Formula & Case & Functional & Result \\
\hline
[Sn(C$_{2}$O$_{4}$)(OH)$_{2}$]2− in water & distorted seesaw, singlet, ligand bound by 2 carboxyl O; ligand, in any protonation state: oxalate & B3LYP-D4/C-PCM with no outer waters & shortest bond length from Sn to the ligand's carboxyl O 2.284 Å; longest bond length from Sn to the ligand's carboxyl O 2.680 Å; shortest bond length from Sn to hydroxide 2.109 Å; longest bond length from Sn to hydroxide 2.153 Å \\
[Sn(C$_{2}$O$_{4}$)(H$_{2}$O)$_{2}$] (solvent: water) & distorted seesaw, singlet, ligand bound by 2 carboxyl O; ligand, in any protonation state: oxalate & B3LYP-D4/C-PCM with no outer waters & shortest bond length from Sn to the ligand's carboxyl O 2.194 Å; longest bond length from Sn to the ligand's carboxyl O 2.201 Å; shortest bond length from Sn to water 2.502 Å; longest bond length from Sn to water 2.513 Å \\